Calculated properties

We ran transition-state theory on r²SCAN+rVV10 (no better than guessing on published processes) on the initial uptake of MoCl5 after the inhibitor butanethiol (100 Pa; a full layer wherever it stays) on MoO3 (amorphous, OH: 4.1 nm⁻², Mo native oxide model) vs SiO2 (amorphous, OH: 4.1 nm⁻²) (precursor pressure at the surface 10 Pa) (remark: this method missed its lab check on sticking probabilities; first steps on ideal surfaces, not a film's selectivity; one patch of a glass that a learned potential made; the limits are for a further step that takes 1 s or no time; the slab has a lower form; this approach missed its lab check on selectivity; uptake on SiO2 may be too low; uptake on oxidised Mo is rough) and found that its lower limit of log10 of the uptake rate on oxidised Mo over that on SiO2 (250 °C) is -1.7, its lower limit of log10 of the uptake rate on oxidised Mo over that on SiO2 (400 °C) is -1.3, its upper limit of log10 of the uptake rate on oxidised Mo over that on SiO2 (250 °C) is 1.0 and its upper limit of log10 of the uptake rate on oxidised Mo over that on SiO2 (400 °C) is 1.5.